Calculated properties

lone Mn adatom on stepped Pd(111) at the B step (triangular microfacet)
functional: RPBE
remark: the same calculation in r2SCAN+rVV10 missed its lab check on barriers; the slab's magnetism may be an artefact
terrace hopping barrier, upper terrace: 0.108 eV
ledge diffusion barrier, hopping at the foot of the step: 0.269 eV
Ea for step descent by hopping (initial state at the upper step edge): 0.580 eV
Schwoebel barrier for hopping over the step edge (descent saddle less terrace saddle): 0.527 eV
Ea for step descent by exchange (initial state at the upper step edge): 0.180 eV
Ehrlich–Schwoebel barrier for exchange (step-descent saddle energy minus terrace saddle energy): 0.127 eV

a single Pd adatom at an A step (with a square microfacet) of Ag(111)
functional: RPBE
remark: the same calculation in r2SCAN+rVV10 missed its lab check on barriers
terrace hopping barrier, upper terrace: 0.052 eV
ledge diffusion barrier, hopping at the foot of the step: 0.385 eV
Ea for step descent by hopping (initial state at the upper step edge): 0.597 eV
Schwoebel barrier for hopping over the step edge (descent saddle less terrace saddle): 0.505 eV
Ea for step descent by exchange (initial state at the upper step edge): 0.172 eV
Ehrlich–Schwoebel barrier for exchange (step-descent saddle energy minus terrace saddle energy): 0.080 eV

isolated Nb adatom at the A step of stepped Cu(111) (square microfacet)
functional: r²SCAN+rVV10
remark: this method missed its lab check on barriers; the adatom is metastable, as it's lower once it enters or rearranges the surface
terrace hopping barrier, upper terrace: 0.054 eV
ledge diffusion barrier, hopping at the foot of the step: 0.258 eV
Ea for step descent by hopping (initial state at the upper step edge): 0.909 eV
Schwoebel barrier for hopping over the step edge (descent saddle less terrace saddle): 0.854 eV
Ea for step descent by exchange (initial state at the upper step edge): 0.245 eV
Ehrlich–Schwoebel barrier for exchange (step-descent saddle energy minus terrace saddle energy): 0.191 eV

isolated Fe adatom at the A step of stepped Re(0001) (square microfacet)
functional: r²SCAN+rVV10
remark: this method missed its lab check on barriers
terrace hopping barrier, upper terrace: 0.246 eV
ledge diffusion barrier, hopping at the foot of the step: 0.637 eV
Ea for step descent by exchange (initial state at the upper step edge): 0.658 eV
Ehrlich–Schwoebel barrier for exchange (step-descent saddle energy minus terrace saddle energy): 0.603 eV

a single Zn adatom at a close-packed step of Rh(100)
functional: r²SCAN+rVV10
remark: this method missed its lab check on barriers; the program warned about an electronic state; the slab's magnetism may be an artefact
terrace hopping barrier, upper terrace: 0.680 eV
ledge diffusion barrier, hopping at the foot of the step: 0.512 eV
Ea for step descent by hopping (initial state at the upper step edge): 0.913 eV
Schwoebel barrier for hopping over the step edge (descent saddle less terrace saddle): 0.314 eV
Ea for step descent by exchange (initial state at the upper step edge): 1.343 eV
Ehrlich–Schwoebel barrier for exchange (step-descent saddle energy minus terrace saddle energy): 0.744 eV

isolated Ag adatom at the A step of stepped Pt(111) (square microfacet)
functional: GGA-PBEsol
remark: the same calculation in r2SCAN+rVV10 missed its lab check on barriers
terrace hopping barrier, upper terrace: 0.129 eV
ledge diffusion barrier, hopping at the foot of the step: 0.412 eV
Ea for step descent by hopping (initial state at the upper step edge): 0.232 eV
Schwoebel barrier for hopping over the step edge (descent saddle less terrace saddle): 0.035 eV

a single Ru adatom at a close-packed step of Nb(110)
functional: GGA-PBEsol
remark: the same calculation in r2SCAN+rVV10 missed its lab check on barriers; the adatom is metastable, as it's lower once it enters or rearranges the surface
terrace hopping barrier, upper terrace: 0.448 eV
ledge diffusion barrier, hopping at the foot of the step: 0.451 eV
Ea for step descent by hopping (initial state at the upper step edge): 1.534 eV
Schwoebel barrier for hopping over the step edge (descent saddle less terrace saddle): 1.052 eV
Ea for step descent by exchange (initial state at the upper step edge): 0.392 eV
Ehrlich–Schwoebel barrier for exchange (step-descent saddle energy minus terrace saddle energy): -0.089 eV

a single Al adatom at a close-packed step of Ir(100)
functional: r²SCAN+rVV10
remark: this method missed its lab check on barriers
terrace hopping barrier, upper terrace: 1.167 eV
ledge diffusion barrier, hopping at the foot of the step: 0.800 eV
Ea for step descent by hopping (initial state at the upper step edge): 1.445 eV
Schwoebel barrier for hopping over the step edge (descent saddle less terrace saddle): 0.365 eV
Ea for step descent by exchange (initial state at the upper step edge): 1.659 eV
Ehrlich–Schwoebel barrier for exchange (step-descent saddle energy minus terrace saddle energy): 0.580 eV